First-principles data

Within r2SCAN+rVV10, ordered Sn₀.₅Ge₀.₅Te (Pm, monoclinic) is found to have a V/N of 30 Å³/atom.
Hf₃SnO₈ (P1, triclinic) was studied in the Bethe-Salpeter equation for an X-ray absorption spectrum (on r2SCAN's bands) (remark: at one of O's 8 sites), where its X-ray absorption cross section at the first maximum of the oxygen K edge from the Bethe–Salpeter equation equals 1.39 Mb.
Within r2SCAN, with independent particles, La₃Co₂Sn₇ (Cmmm, orthorhombic) is found to have an extinction coefficient κ of the film at a wavelength of 193 nm of 2.32 and a refractive index n of the film at 193 nm of 1.15.
Within r2SCANh, Sc₂Ti₂O₇ (C2/c, monoclinic) is found to have a V/N of 11 Å³/atom.